First-principles data

fluorinated wurtzite ZnO(0001) with 5.6 bridging F per nm², etch step *ZnF2 + HF(g) → *ZnF2-F + H (on 1 O), where F is shared with Zn and Zn (HF splitting its H-F bond), 1.08 nm² cell | r2SCAN+rVV10 (remark: not checked against measurements; the polar slab has an unscreened field) | energy change on adsorption of the intact reactant (negative if bound): -1.02 eV | ΔE (separated reactants → product): -1.02 eV
β-Si3N4(0001) with 6.0 NH2 and 6.0 NH per nm², band of the bend of NH bonded to two Si (mixed with the antisymmetric Si-N stretch of NH bonded to two Si; the 2nd highest in wavenumber of 3 such; one mode per cell) at the reacting site after the step N-H* + HfI4 → N-HfI3* + HI, 1.5 nm² cell | PBEsol (remark: not checked against measurements; the product may have lower forms; rough, from few k-points) | integrated IR absorption intensity per cell, summed over both in-plane polarisations: 360 km/mol
the aqueous cleavage of the Al-O bond of Al(OH)2(H2O)-OSi(OH)3 (a cluster model of a silicate of Al) by HF with H3O⁺, 3 further explicit waters, etchant at 1 mol/L, its parts already together, a path on which the metal first binds the new group | ωB97M-V/SMD//B3LYP-D4 (remark: this method missed its lab check; includes the metal's uptake of water; the metal may hold too few waters; forms with a further bridge, which can be much lower, were left out) | G(product complex) − G(separated reactants) at 25 °C: -77.2 kJ mol⁻¹
bare (111)-oriented iridium surface, ordered monolayer of the carboxylic acid C12H24O2 (R-COOH → RCOO* + ½ H2, R = undecyl), 4.49 molecules per nm², 2 per cell | BEEF-vdW on rev-vdW-DF2 geometries (remark: not checked against measurements; a thicker slab probably binds a little more strongly) | monolayer formation energy per molecule from the uncoated substrate and the vapor (negative values favorable): -1.14 eV
amorphous indium gallium zinc oxide with an atomic ratio of In:Ga:Zn = 5:1:3, O atom (bonded to 2 In, 1 Ga and 1 Zn; 3.68 Å from the defect) at interstitial H (charge +1; as a hydroxyl; nearest metals Zn at 2.4 Å, Ga at 2.4 Å, In at 2.4 Å, In at 2.5 Å and Zn at 2.6 Å) | r2SCAN (remark: not checked against measurements; a learned potential made the glass; without the cell's charged background, about 0.2 eV higher per unit of positive charge; with the core hole its sign may differ) | O 1s binding energy shift without final-state effects, relative to the O average in the defect-free film: 0.13 eV | initial-state O 1s core-level binding energy shift relative to the same atom in the defect-free structure: 0.11 eV
ZnF2(101) facet, reaction Zn* + F* + Al(CH3)3(g) → Zn(CH3)* + AlF(CH3)2(g) at a top Zn atom (originally bonded to 5 F), 1.32 nm² cell | ωB97M-V//r2SCAN+rVV10 (remark: not checked against measurements) | ΔE_rxn for the ligand-uptake step: -0.08 eV
BN (space group F-43m, No. 216), H–Mg defect pair (H_i–Mg_B), charge +1, spin 1/2, about Cs symmetry, nucleus: N with 4 B at 1.55 to 1.57 Å, 2.36 Å from the atom with the most spin, mean of 2 alike | DD-PBE0 on HSE06 geometries (remark: probably depends on the cell's size) | a_iso(¹⁴N): 3.43 MHz | ¹⁴N dipolar HFCC A_dip (A∥ = A_iso + 2A_dip): 3.90 MHz | ¹⁴N nuclear quadrupole coupling constant: 0.47 MHz | spin density integrated over the atom's Voronoi cell: 0.060 electrons
rock-salt MgO, H–Al defect pair (H_i–Al_Mg), charge 0, Cs symmetry, atom: the defect's H, with 4 Mg and 4 O as neighbours | r2SCAN | ω_E (stiffest axis, all other atoms clamped): 1830 1/cm | ν̃_E (intermediate-stiffness axis, all other atoms fixed): 1712 1/cm | ν̃_E (softest axis, all other atoms fixed): 1464 1/cm
corundum (Al2O3), Y–N defect pair (Y_Al–N_O), charge 0, spin 1/2, about C1 symmetry, nucleus: Al with 5 O at 1.86 to 2.00 Å and 1 N at 1.88 Å, 1.88 Å from the atom with the most spin | r2SCAN on HSE06 geometries (remark: the isotropic part lacks core polarization) | isotropic component of the aluminum-27 hyperfine interaction: -31.0 MHz | ²⁷Al anisotropic hyperfine constant b (A∥ = a + 2b): 0.49 MHz
V_O near the orthorhombic Hf0.5Zr0.5O2(100)/amorphous Al2O3 interface, 0.1 Å into the orthorhombic Hf0.5Zr0.5O2 from interface 2, total charge +1, reaction: H in the O vacancy → the vacancy + H on a nearby anion | HISS (remark: one path at one site in one model; the reactants have a lower arrangement; not checked against measurements) | forward reaction barrier: 3.29 eV
rock-salt CaO with 1 Zn for Ca in 16 formula units, stress-free, space group Im-3m, pseudocubic axes a ≤ b ≤ c | LDA (remark: not checked against measurements; functionals give different space groups; includes local shifts around the defects) | point-charge polarization with formal ionic charges: 0.0 μC cm⁻²
the gas-phase dissociative electron attachment e⁻ + CrCp(CO)(NO) → CrCp(NO)⁻ + CO | r2SCAN-D4//ωB97X-D3(BJ) (remark: not checked against measurements) | thermochemical threshold at 0 K: 0.37 eV
CoSi2 (space group Fm-3m, No. 225), Fe at the Si position (Fe_Si) | PBEsol on r2SCAN geometries (remark: not checked against measurements) | defect formation energy of dissolved Fe, chemical potentials fixed by bulk Fe and bulk Si: 1.10 eV
the intermediate in the aqueous cleavage of the Si-O bond of Si(OH)3-OC(O)CH3 (a cluster model of deposited SiO2) by acid hydrolysis with H3O⁺, 3 further explicit waters, etchant at 1 mol/L, associative path; at this point: adduct | ωB97M-V/SMD//B3LYP-D4 | WBI(Si–O_leaving): 0.38 | IAO charge on the central Si atom: 1.90 e | leaving-oxygen IAO charge: -0.57 e
reaction Ni(Me-amd)2* → Ni(CH3NC(CH3)NCH2)(Me-amd)* + H* on Ni/Si-terminated NiSi(111) precovered with 1.3 Me-amd per nm², 1.54 nm² cell, Me-amd: N,N'-dimethylacetamidinate | harmonic transition-state theory on r2SCAN+rVV10//rev-vdW-DF2 (remark: the same calculation in rev-vdW-DF2 missed its lab check on clean surfaces' barriers; may be too fast, as any rise to the separated fragments isn't counted) | base-10 logarithm of the forward reaction rate constant in s⁻¹ at 200 °C: 4.7 | base-10 logarithm of the forward reaction rate constant in s⁻¹ at 300 °C: 6.2 | base-10 logarithm of the forward reaction rate constant in s⁻¹ at 400 °C: 7.2 | log10(s_r) at 300 °C, with s_r the reactive sticking coefficient without blocking by the layer: 0.0
Si–N bond cleavage in the silicon nitride cluster model Si(NH2)(OH)2-N(SiH3)2 by HF with HCl in aqueous solution, 3 further explicit waters, etchant at 1 mol/L, its parts already together, associative path | PBE0-D3(BJ)/SMD//B3LYP-D4 (remark: this method missed its lab check) | G(product complex) − G(separated reactants) at 25 °C: -77.8 kJ mol⁻¹